compound & symmetry & theory & formation energy [eV per atom] \\
\hline
PtPdNiGe & Fmmm & DFT-r2SCAN & -0.3 \\
Al$_{5}$Ni$_{2}$Zr & I4/mmm & DFT-r2SCAN & -0.6 \\